DFT results

When Bi4Se5S (Pm) is calculated with vdW-DF-C09, the Bi2Se3–Bi2S3 mixing energy (R-3m endmembers as reference) is 7.223 meV atom⁻¹.